DFT results

Crystal	Space group	Case	Theory	Remark	Principal ¹⁷O hyperfine value (smallest in size) [MHz]	Principal ¹⁷O hyperfine value (middle in size) [MHz]	Principal ¹⁷O hyperfine value (largest in size) [MHz]	Core-polarization part of the isotropic ¹⁷O hyperfine coupling [MHz]
periclase (MgO)	-	Li-for-Mg substitution (Li_Mg), charge 0, spin 1/2, about C4v symmetry, nucleus: O with 5 Mg at 2.06 to 2.09 Å and 1 Li at 2.15 Å, 3.0 Å from the atom with the most spin, mean of 4 alike	HSE06	HSE06, which gave the structure, may spread the hole too far	3.80	3.82	-17.2	5.78
alpha-Al2O3	-	vacancy–Y defect pair (V_O–Y_Al), charge -1, spin 1/2, about C1 symmetry, nucleus: O with 4 Al at 1.83 to 1.98 Å, 3.15 Å from the atom with the most spin	HSE06	-	-37.3	-37.4	-48.7	2.30
HfZrO4	Pc, No. 7	La–Ga defect pair (La_Hf–Ga_Hf), polar orthorhombic phase, Hf and Zr in alternate (001) planes, charge -1, spin 1/2, about C1 symmetry, nucleus: O with 2 Hf at 2.07 to 2.12 Å and 1 Zr at 2.15 Å, 2.62 Å from the atom with the most spin	HSE06	this charge is never the stable one	-0.75	-0.92	-19.8	5.23
monoclinic HfO2	P21/c	Si on Hf's site next to Ti on Hf's site, charge +1, spin 1/2, about C1 symmetry, nucleus: O with 3 Hf at 2.07 to 2.18 Å and 1 O at 2.16 Å, 2.16 Å from the atom with the most spin	HSE06	a lower, rearranged state exists	1.61	2.15	-230	66.2
HfSiO4	I41/amd	B on Si's site next to F on O's site, charge -1, spin 1/2, about Cs symmetry, nucleus: O with 1 B at 1.44 Å and 2 Hf at 2.13 to 2.24 Å, 1.44 Å from the atom with the most spin	HSE06	this charge is never the stable one	-38.6	-39.0	-56.0	2.98
wurtzite ZnO	P6_3mc, No. 186	Ir-for-Zn substitution (Ir_Zn), charge 0, spin 3/2, about C3v symmetry, nucleus: O with 4 Zn at 1.97 to 1.98 Å, 3.31 Å from the atom with the most spin	HSE06	-	-1.40	-1.40	-2.73	0.10
C-type Y2O3	-	Al-for-Y substitution (Al_Y), charge +1, spin 1/2, on the Y site with 6 O at a mean 2.28 Å, about C1 symmetry, nucleus: O with 1 Al at 1.88 Å and 3 Y at 2.40 to 2.54 Å, 2.96 Å from the atom with the most spin	HSE06	-	2.78	2.96	-14.3	4.69
monoclinic ZrO2	P21/c	Ga on Zr's site next to interstitial F, charge -1, spin 1/2, about C1 symmetry, nucleus: O with 3 Zr at 2.06 to 2.14 Å, 2.49 Å from the atom with the most spin	HSE06	this charge is never the stable one	-0.77	-0.92	-19.3	4.93